Calculated properties

reaction of adsorbed RuF₅ with adsorbed AlH₂ to form adsorbed RuF₄ and AlH₂F on Ru(0001); rev-vdW-DF2 (remark: this method missed its lab check; further bonds break past the saddle); ΔE‡ from the separately adsorbed reactants 0.04 eV
MoO₂Br₂ + B → MoO₂Br + BBr reaction with all species adsorbed on Mo(321); RPBE//rev-vdW-DF2 (remark: the saddle has no imaginary mode on a rigid slab; close to its periodic image, so may depend on the cell's size; the barrier may be too low, as DFT didn't follow the whole path); ΔE‡ from the separately adsorbed reactants 1.39 eV